Computed values

rhombohedral Rb3YCl6 [R-3, rhombohedral] was studied in DFT-HSE06 (remark: without LO-TO splitting), where its maximum zone-center phonon frequency (no LO-TO splitting) equals 261 cm⁻¹.
trigonal BeZn7S5Se3 [P3m1, trigonal] was studied in DFT-PBEsol (remark: without LO-TO splitting), where its maximum zone-center phonon frequency (no LO-TO splitting) equals 588 cm⁻¹.
orthorhombic MoPt3 [Pmmn, orthorhombic] (+1.6% biaxial strain in the (100) plane) was studied in DFT-HSE06 (remark: without LO-TO splitting), where its maximum zone-center phonon frequency (no LO-TO splitting) equals 195 cm⁻¹.
orthorhombic Ba3SeTe2 [Immm, orthorhombic] was studied in rev-vdW-DF2 (remark: without LO-TO splitting), where its maximum zone-center phonon frequency (no LO-TO splitting) equals 114 cm⁻¹.